Simulation summary

* CuBiMo2O8 [P1], neutral Bi interstitial (Bi_{i}), 36-atom supercell, referenced to the pure elements: r2SCAN E_form 2.02 eV
* (010)-oriented Pb5STe4 surface [C2/m], thickness t = 9.0 Å: HSEsol+SOC calculated band gap Eg 1.05 eV
* In4Sb2Te9 [C2/m]: HSE12s calculated band gap Eg 0.00 eV
* Cs2U2HfTiTe10 [P2/m]: PBEsol theoretical density 7.184 g/cc, average distance from each atom to its closest neighbor 3.027 Å, a-axis lattice constant 6.124 Å, unit cell dimension b 8.318 Å, unit-cell parameter c 10.18 Å, ∠(a, c) of the conventional cell 90.05 °
* ZrSn2S4Se2 [C2/m], nanosheet, 1L nanosheet: rVV10 CBM effective mass 0.62 mₑ
* orthorhombic SrCuO2, substitutional Ru impurity at the Cu site (Ru_{Cu}), on 1 of 8 sublattice sites: HSE06 (remark: doubtful: the run may have ended in a false, metastable or unconverged electronic or spin state) spin polarisation near the Fermi level 11.20 %, total magnetic moment per cell 1.777 μB
* CaAu5Ge2 [Immm]: r2SCAN-L (remark: doubtful: it includes the strain energy of another functional's geometry) ΔHf -0.22 eV atom⁻¹
* (10-10)-oriented Ti3Nb3GeSi2 surface [P-62m], thickness t = 11.8 Å: PBEsol density of electronic states g(E) within roughly 0.2 eV on either side of the Fermi level 0.869 states/eV per atom